First-principles data

- Ti4Ni (I4/m): EAM (force field) bulk modulus 113 GPa
- Zr5Se6Te4 (P-3m1): rVV10 bulk modulus 32 GPa
- Pt4CuAl3 (P2/m), on the lattice of Ag4CuAl3: SevenNet-0 (machine-learned potential) bulk modulus 98 GPa
- MoTeSe (Pmn2_1): LDA bulk modulus 118 GPa
- V2Te (C2/m): PET-OMat-S (machine-learned potential) bulk modulus 93 GPa
- Zr5NbC5 (C2/m): PBEsol bulk modulus 219 GPa
- BaMn3O4 (Cmmm): PET-OMat-S (machine-learned potential) bulk modulus 65 GPa
- uranium trisilicide (Pm-3m): PBEsol bulk modulus 147 GPa
- PbMgSn2Se4 (Cmmm): r²SCAN bulk modulus 56 GPa
- MgMnNi2N (P4/mmm): MACE-MPA-0 (machine-learned potential) bulk modulus 139 GPa
- elemental sulfur (Pm-3m): PBEsol bulk modulus 98 GPa; vs observed: S (Fddd): bulk modulus 7.61 GPa (298 K)
- Pt5Cu (P4/mmm): HSEsol bulk modulus 270 GPa
- Sr4BaO5 (I4/m): PBEsol bulk modulus 89 GPa
- Hf4CO2N (P4/mmm): MACE-MPA-0 (machine-learned potential) bulk modulus 256 GPa
- Hg3STe2 (Imm2), on the lattice of Cd3STe2: r²SCAN bulk modulus 48 GPa
- Pd3Ni5 (P4/mmm): EAM (force field) bulk modulus 151 GPa
- Sc2OsAu (P4/mmm): PBEsol bulk modulus 140 GPa
- InGaAl2Sb4 (R3m): PBEsol bulk modulus 50 GPa
- Ga6P4SbAs (C222): r²SCAN bulk modulus 78 GPa
- xenon (P6_3/mmc): HSE06+D3 bulk modulus 2 GPa; vs observed: bulk modulus 4.3 GPa (hcp, high-pressure phase)
- YCo2Al2 (I4/mmm): PBEsol bulk modulus 126 GPa
- Ti3Ir (P4/mmm): r²SCAN bulk modulus 176 GPa
- La3Ni2 (I4/mmm): PBEsol bulk modulus 43 GPa
- Ga3Se2S (P3m1), at 3 GPa: PET-OMat-S+D3(BJ) (machine-learned potential) bulk modulus 54 GPa
- BaBi (P6_3/mmc): MACE-MPA-0 (machine-learned potential) bulk modulus 25 GPa
- Al6Sb5As (Cm): PET-MAD-S 1.6 (machine-learned potential) bulk modulus 53 GPa
- Cr3Sn (Pm-3n): PBEsol bulk modulus 218 GPa
- InGaNAs (Pmm2): MACE-MPA-0 (machine-learned potential) (remark: doubtful: it relaxed to a cell whose proportions differ from the given one's by over 8%) bulk modulus 74 GPa
- GdScCu4 (Pnnm): SevenNet-l3i5 (machine-learned potential) bulk modulus 89 GPa
- TiPdNiGa (F-43m): vdW-DF3-opt1 bulk modulus 178 GPa
- Cr3Ge (Fm-3m): MACE-MPA-0 (machine-learned potential) bulk modulus 151 GPa
- CaMnF6 (C2/m): PET-OMat-S+D3(BJ) (machine-learned potential) bulk modulus 19 GPa